Simulation summary

dissociative electron attachment to gas-phase AlFBr yielding AlBr⁻ + F | ωB97M-V//ωB97X-D3(BJ) (remark: not checked against measurements) | thermochemical threshold energy at 0 K 4.32 eV
unsupported (001) nanosheet comprising 6 cationic layers of orthorhombic Pca21-HfO₂, after in-plane cell relaxation, using pre-relaxation areas, no surface passivation, c as polar axis, P+ and P− faces as cut | HSE06 on r2SCAN+rVV10 geometries (remark: not checked against measurements; the film left that phase as it relaxed, and what it became depends on the search; the k-mesh can miss a band edge) | ionisation energy (polarization's positive face) 8.65 eV | ionisation energy (polarization's negative face) 8.65 eV | electron affinity (polarization's positive face) 2.92 eV | electron affinity (polarization's negative face) 2.92 eV | calculated band gap (counting any surface states) 5.73 eV
reaction Co(cyclo[C(CHCH3)CHCHCHCH])(EtCp)* → Co(EtCp)* + cyclo[C(CHCH3)CHCHCHCH]* on Co(0001) | harmonic transition-state theory on optB88-vdW//rev-vdW-DF2 (remark: the same calculation in rev-vdW-DF2 missed its lab check on barriers) | log10 of the forward rate constant in s⁻¹ (200 °C) 5.1 | log10 of the forward rate constant in s⁻¹ (300 °C) 6.6 | log10 of the forward rate constant in s⁻¹ (400 °C) 7.6 | log10 of the backward rate constant in s⁻¹ (300 °C, per site at unit coverages) -2.1
bare NiAl(110), S atom (bonded to 2 Ni and 2 Al of the surface) of reacted COS (split into CO (on Ni) and S (on Al and Ni)), coverage 1.08 per nm² | r2SCAN on r2SCAN+rVV10 geometries (remark: other products may be lower) | Bader charge of S (ground state) -1.10 e | Bader charge of S (with the core hole, counting its charge) -0.81 e | adsorbate's gain of Bader electrons with the core hole (which overstates the charge transfer) 0.72
an isolated pair of neutral Mn and Fe atoms, lowest electronic state found, relative to the separate atoms | scalar-relativistic r2SCAN (remark: not checked against measurements) | interaction energy (0.2 Å apart) 11812.9 eV | interaction energy (0.25 Å apart) 7155.5 eV | interaction energy (0.3 Å apart) 4587.9 eV | interaction energy (0.35 Å apart) 3106.4 eV | interaction energy (0.4 Å apart) 2200.1 eV | interaction energy (0.45 Å apart) 1567.7 eV
gaseous BCl2(OSiMe3), name: dichloro(trimethylsiloxy)borane | ωB97M-V//ωB97X-D3(BJ) (remark: the ion is at best metastable) | B 2p share of the extra electron's orbital in the relaxed anion 44 % | B 2s share of the extra electron's orbital in the relaxed anion 19 % | Cl 3p share of the extra electron's orbital in the relaxed anion 18 % | O 2p share of the extra electron's orbital in the relaxed anion 4 % | share of the extra electron's orbital in the relaxed anion that lies outside the free atoms' occupied shells 8 % | root-mean-square radius of the extra electron's orbital in the relaxed anion 1.9 Å
surface step CCH₂CH₂C* + O* → CCH₂CHC* + OH* on the (111) face of iridium | harmonic transition-state theory on optB88-vdW//rev-vdW-DF2 (remark: the same calculation in rev-vdW-DF2 missed its lab check on barriers) | log10 of the forward rate constant in s⁻¹ (200 °C, per site at unit coverages) -4.1 | log10 of the forward rate constant in s⁻¹ (300 °C, per site at unit coverages) -1.1 | log10 of the forward rate constant in s⁻¹ (400 °C, per site at unit coverages) 1.0 | log10 of the backward rate constant in s⁻¹ (300 °C, per site at unit coverages) 4.0
clean Si(001)-2×1 with one Ga atom just underneath the site, reaction BH3(g) → BH2* + H* (dissociative adsorption) at the two atoms of one dimer (bare Si and bare Si), 2.36 nm² slab cell | HSE06-D3(BJ)//r2SCAN+rVV10 (remark: not checked against measurements) | adsorption energy before reaction (negative if bound) -2.16 eV | reaction energy (from the separated reactants to the product) -2.05 eV
Se_ad on free-standing ML 2H-WSe₂ at 4% tensile biaxial strain | r2SCAN+rVV10 | most stable charge with Fermi level in mid gap 0.00 e
Cd [P6₃/mmc], twin-like I3 (T2) stacking fault on (0001) planes | RPBE on r2SCAN geometries (remark: not checked against measurements) | fault energy 28.1 mJ/m²
the aqueous cleavage of the Si-O bond of Si((CH2)3NH2)(OH)2-OSiH3 (a cluster model of a low-k film or a silane's monolayer) by water, 3 further explicit waters, in pure water, associative path | LC-ωPBE-D3(BJ)/SMD//B3LYP-D4 (remark: this method missed its lab check) | Gibbs energy of the reactant complex relative to the separated reactants (25 °C) 6.9 kJ/mol | Gibbs energy of the first transition state relative to the separated reactants (Si-O forms, 25 °C) 70.5 kJ/mol | Gibbs energy of the first intermediate relative to the separated reactants (adduct, 25 °C) 66.6 kJ/mol | Gibbs energy of the second intermediate relative to the separated reactants (adduct, 25 °C) 52.8 kJ/mol | Gibbs energy of the third transition state relative to the separated reactants (Si-O breaks, 25 °C) 64.5 kJ/mol | Gibbs energy of the product complex relative to the separated reactants (25 °C) 14.3 kJ/mol
Al at the Σ19 (116)[1-10] symmetric tilt grain boundary in bcc Mo, one solute atom per 0.61 nm² | PBEsol (remark: the same calculation in r2SCAN missed its lab check) | segregation energy from a substitutional site in bulk Mo (negative if bound) (most stable site) -0.59 eV
HfCl₄ on mono-Cl-terminated Si(100)-(2×1), both dimer atoms carrying one Cl each, adsorbed as the whole molecule, 0.85 per square nanometre | r2SCAN+rVV10 | net Bader charge on the adsorbate 0.00 e | vacuum level shift on adsorption 0.12 eV
nucleophilic cleavage of the Ge–H bond in Ge(GeH₃)(OH)₂–H (a cluster model for Ge) by the F⁻ anion in aqueous media, microsolvated by 3 extra waters, 1 mol/L etchant, associative route | PBE0-D3(BJ)/SMD//B3LYP-D4 (remark: this method missed its lab check; the change with temperature is unreliable; ωB97M-V's barriers for Ge and SiGe are far above those from measured etch rates) | log10 of the Eyring rate per bond in s⁻¹ (80 °C, 1 mol/L of etchant) -9.1
B₄Nb₃ [Immm], r²SCAN geometry, a < b < c setting | HSE06 + Boltzmann transport with a constant relaxation time (remark: the same calculation in r2SCAN missed its lab check on Hall coefficients for a constant mean free path) | ordinary weak-field Hall coefficient at 295 K (negative if electron-like) (field along a) -3.20 ×10⁻¹⁰ m³/C | ordinary weak-field Hall coefficient at 295 K (negative if electron-like) (field along b) -0.143 ×10⁻¹⁰ m³/C | ordinary weak-field Hall coefficient at 295 K (negative if electron-like) (field along c) -1.45 ×10⁻¹⁰ m³/C | ordinary weak-field Hall coefficient at 295 K (negative if electron-like) (averaged over directions) -1.60 ×10⁻¹⁰ m³/C
wurtzite GaN [P6₃mc], gallium–nitrogen divacancy (VGa–VN), N↑ − N↓ equivalent to 0 μB at q = 0 and 1 μB at q = -1 | DD-r2SCAN (remark: a lower electronic state was found; such values missed their lab check) | vertical emission energy if radiative (electron capture at charge 0) 0.62 eV | vertical photoionization energy (hole release from charge 0) 3.08 eV
an extra W atom in amorphous TaC, relaxed from the largest voids, mean over sites | PBEsol on r2SCAN geometries (remark: not checked against measurements; a learned potential made the glass; the glass settled further at some sites) | solution energy (against bulk W) -0.70 eV
clean Ru(0001), reaction MoCl5 → MoCl5* (between the inhibitors) at a full inhibitor layer of acetylacetone (enol) (bound by Hacac → C5H7O2* + ½ H2; 2.5 per nm²), supercell area 1.57 nm², p_gas = 10 Pa | transition-state theory on r2SCAN+rVV10 (remark: not checked against measurements; from a constrained structure, not a true saddle; the adsorbed precursor is ionized, so this holds only at about one per cell; the inhibitors move aside, over an unknown barrier; the top may be a constrained point on the way into the layer; with estimated vibrations) | log10 of the prefactor of the reaction from the adsorbed state in s⁻¹ (400 °C) 12.4 | log10 of the rate constant of the reaction from the adsorbed state in s⁻¹ (400 °C) 7.9
W [Im3̄m], self-supporting film (orientation (110), thickness 1.35 nm), 6-atomic-layer-thick film | PBEsol + non-self-consistent spin-orbit coupling on rescaled r2SCAN geometries | density of states at the Fermi level 0.587 states/(eV atom)
a free-standing (001) film of 6 cation layers cut from θ (C2/m) Al2O3, indexed on a 11.8 × 2.9 × 5.6 Å cell, 2×1 cell, with 2 H2O taken up on each face per 34 Å² cell | r2SCAN+rVV10 (remark: not checked against measurements) | surface stress along the cell's 5.81 Å edge (positive if tensile) -0.99 N/m | surface stress perpendicular to the cell's 5.81 Å edge (positive if tensile) -0.58 N/m | magnitude of the shear surface stress along the cell's 5.81 Å edge 0.25 N/m
MoSi₂ [I4/mmm], C11b structure, (110)[11̄1] shear superimposed on a constant hydrostatic tensile stress of 2 GPa, other stress components relaxed, stress and strain relative to the hydrostatic state | RPBE | true shear stress (at 1.4% shear strain) 2.39 GPa | true shear stress (at 3.5% shear strain) 5.93 GPa | true shear stress (at 7% shear strain) 11.5 GPa | true shear stress (at 10.5% shear strain) 16.4 GPa | true shear stress (at 14% shear strain) 20.5 GPa | true shear stress (at 17.5% shear strain) 23.6 GPa
the gas-phase reaction Mo(CO)5 + Si(OH)2(OSiH3)2 → MoH(OSi(OH)(OSiH3)2)(CO)5, second reactant: a molecular model of a geminal silanol; surface modeled: silica | PBE0-D3(BJ)//ωB97X-D3(BJ) (remark: not checked against measurements) | activation enthalpy at 298 K (from separated reactants, singlet path) 70.3 kJ/mol
chlorine at the coincidence interface joining Ru(0001) to β-Si₃N₄(0001), minimum-energy site, areal solute density 1/1.58 nm⁻², commensurate 25:3 surface cells, θ = 30°, ε(Si₃N₄) = 2.6%, 2.6% | r2SCAN (remark: an idealized interface, with no sites tried inside the Si3N4) | shortest Cl-Ru distance from the solute 2.31 Å | shortest Cl-N distance from the solute 2.72 Å | shortest Cl-Si distance from the solute 2.77 Å | Bader charge of the Cl solute -0.49 e | Voronoi volume of the Cl solute 17.8 Å³
amorphous gallium-zinc oxide (1:1 Ga:Zn), O atom (neighbours Ga at 1.85 Å (which has 4 O), Zn at 1.98 Å (4 O), Zn at 2.05 Å (5 O); H at 2.24 Å; 2.24 Å from the defect) at interstitial H (charge 0; as H on metal; nearest metals Zn at 1.7 Å, Zn at 1.9 Å, Ga at 3.1 Å, Zn at 3.4 Å and Ga at 3.6 Å) | LAK on r2SCAN geometries (remark: a learned potential made the glass; the structure isn't a minimum in HSE06; this form is never the stable one in HSE06) | isotropic ¹⁷O hyperfine coupling -64.0 MHz | principal ¹⁷O hyperfine value (smallest in size) -31.0 MHz | principal ¹⁷O hyperfine value (middle in size) -31.0 MHz | principal ¹⁷O hyperfine value (largest in size) -130 MHz
amorphous InGaZnO4 of low density (4.75 g/cm³), H atom (neighbours Zn at 1.65 Å (which has 3 O), Ga at 1.85 Å (3 O); nearest O at 2.74 and 2.75 Å) at an O vacancy holding two H (charge 0; as two H on metals; the missing O was bonded to 1 Ga and 2 Zn; nearest metals Ga at 1.8 Å, Zn at 2.0 Å, Zn at 2.8 Å, In at 2.9 Å and Ga at 3.7 Å) | HSE06 on r2SCAN geometries (remark: such values missed their lab check, which had only other elements; a learned potential made the glass) | quadrupole coupling C_Q of ²H 0.068 MHz | field-gradient asymmetry η 0.12
beta-N₄Si₃, silver replacing silicon (AgSi), N↑ − N↓ equivalent to 4 μB at q = +1 and 3 μB at q = 0 | HISS (remark: the spin is unsure; such values missed their lab check) | relaxation energy (charge +1, from the geometry of charge 0) 0.67 eV | Huang Rhys factor (charge +1, from the geometry of charge 0) 12 | effective phonon energy (charge +1, along the +1/0 configuration coordinate) 43 meV | relaxation energy (charge 0, from the geometry of charge +1) 0.72 eV | Huang Rhys factor (charge 0, from the geometry of charge +1) 13 | effective phonon energy (charge 0, along the +1/0 configuration coordinate) 47 meV
MoSi2-type Ti₂Zn [I4/mmm] | r2SCAN+rVV10//rev-vdW-DF2 (remark: not checked against measurements) | formation energy -0.20 eV/atom
amorphous-phase HfAl₂O₅, reaction Hf-O + HF → Hf-F + H-O of one molecule with one Hf-O bond, at one 2.07 Å bond picked for a low product, with the attacked Hf bonded to 7 O, and the leaving O to 2 Al and 1 Hf at angles of 103° and 104° to the bond | PBE0-D3(BJ) on r2SCAN+rVV10 geometries (remark: the same calculation in r2SCAN+rVV10 missed its lab check on reaction energies; a learned potential made the glass; other bonds change too; the search is unsure in glasses with a metal; the molecule splits at another bond first; the attacked bond doesn't fully break) | reaction energy (from the free gas and the empty glass, negative if favourable) -1.33 eV
H/Si(110) surface, H-covered everywhere but the reaction site, reaction GeH4(g) → GeH3* + H* (dissociative adsorption; GeH3 goes to the Si atom and H to the Ge atom) at two bonded surface atoms (bare Si and bare Ge), 1.25 nm² slab cell | transition-state theory on HSE06-D3(BJ)//r2SCAN+rVV10 (remark: r2SCAN+rVV10 missed its lab check on barriers; a lower path may exist; one fragment hasn't reached its own site) | log10 of the rate constant of crossing the barrier in s⁻¹ (from the adsorbed state, 800 °C) 9.9 | log10 of the rate constant of crossing the barrier in s⁻¹ (from the adsorbed state, 1000 °C) 10.4
AlCl dissociation step on Al-terminated Al₃Ta(110) (AlCl(a) → Al(a) + Cl(a)) | r2SCAN+rVV10//rev-vdW-DF2 (remark: the same calculation in rev-vdW-DF2 missed its lab check; the saddle is mainly another motion than the bond's breaking) | activation barrier from the adsorbed reactant 0.24 eV | energy of the transition state relative to the gas-phase reactant -1.62 eV
ZrF₃ + OH dissociation channel of the isolated ZrF₃(OH) molecule | ωB97M-V//ωB97X-D3(BJ) (remark: not checked against measurements) | bond dissociation energy at 0 K 5.53 eV
free-electron attachment to vapor-phase BCl₂(NH₃) releasing one chlorine atom and leaving BCl(NH₃)⁻ as a loosely bound adduct of its fragments | PBE0-D3(BJ)//ωB97X-D3(BJ) (remark: not checked against measurements) | thermochemical threshold energy at 0 K 4.54 eV